Calculated properties

Calculations on initially bare Ag(111), after adsorbing 20.8 O per nm² (0.86 nm² cell) with r²SCAN+rVV10 (remark: a rebuilt layer, which a real surface needn't reach; the slab may be too thin) yield a q_O from Bader charge analysis, averaged over added O with 4 Ag in the first coordination shell of -0.94 e and a d(O-Ag), mean for added O bonded to 4 Ag of 2.163 Å. With r²SCAN+rVV10, we obtain for the previously adsorbate-free (110) face of rutile-structure GeO2 loaded with 5.6 HF per square nanometer (1.07 nm² supercell) (remark: sensitive to the slab's thickness) a q_F from Bader charge analysis, averaged over added F with 1 Ge in the first coordination shell of -0.74 e and a d(F-Ge), mean for added F bonded to 1 Ge of 1.786 Å. Calculations on initially bare α-Al2O3(1-102), after replacing 0.8 O per nm² by 2 F each (1.22 nm² cell) with r²SCAN+rVV10 yield a q_F from Bader charge analysis, averaged over added F with 3 Al in the first coordination shell of -0.92 e and a d(F-Al), mean for added F bonded to 3 Al of 2.006 Å. Calculations on 4H-SiC(11-20), originally bare, with an adsorbed HCl density of 0.9 nm⁻² (1.07 nm² supercell) with r²SCAN+rVV10 yield a q_Cl from Bader charge analysis, averaged over added Cl with 1 Si in the first coordination shell of -0.80 e and a d(Cl-Si), mean for added Cl bonded to 1 Si of 2.065 Å. With r²SCAN+rVV10, we obtain for I-covered (11.5 per nm²) rearranged C54-TiSi2(001), starting from the bare surface (1.57 nm² supercell) (remark: a rebuilt layer, which a real surface needn't reach) a q_I from Bader charge analysis, averaged over added I with 1 Si in the first coordination shell of -0.48 e and a d(I-Si), mean for added I bonded to 1 Si of 2.491 Å. Calculations on I-covered Rh(111) at a coverage of 8.0 I atoms/nm², starting from the clean surface (0.75 nm² supercell) with r²SCAN+rVV10 (remark: r2SCAN+rVV10's magnetism here may be an artefact) yield a q_I from Bader charge analysis, averaged over added I with 1 Rh in the first coordination shell of -0.20 e and a d(I-Rh), mean for added I bonded to 1 Rh of 2.753 Å. With r²SCAN+rVV10, we obtain for Ge(111), with one Cl on each top Ge atom, after adsorbing 14.4 O per nm² (1.25 nm² cell) (remark: a rebuilt layer, which a real surface needn't reach) a mean net Bader charge on added O coordinated to 2 Ge and lying more than 0.6 Å below at least one of them of -1.26 e and an average d(O–Ge) (added O bound to 2 Ge, one or more of which sit over 0.6 Å above it) of 1.771 Å. With r²SCAN+rVV10, we obtain for (010)-oriented α-MoO3 with 5.4 HBr/nm² adsorbed on a previously adsorbate-free surface (1.29 nm² supercell) (remark: a rebuilt layer, which a real surface needn't reach; the slab may be too thin) a q_Br from Bader charge analysis, averaged over added Br with 1 Mo in the first coordination shell of -0.37 e and a d(Br-Mo), mean for added Br bonded to 1 Mo of 2.422 Å.